Simulation summary

With r²SCAN ΔSCF on r²SCAN+rVV10 geometries, we obtain for a surface Al atom (bonded to 3 O, and to F of the adsorbate; 0.4 Å above the adsorbate-free surface's top heavy atom) beside intact adsorbed BF3 on clean α-Al2O3(0001) surface (areal coverage of 0.73 per square nanometer) (remark: its lab check passed, but had no case like this; partly dissociated, with a bond stretched by over 18%; its calibration, in a metal, may not carry over) an Al 2p3/2 core ionization energy (relative to the vacuum level of the surface with no adsorbate, calibrated using one experimental peak) of 79.26 eV.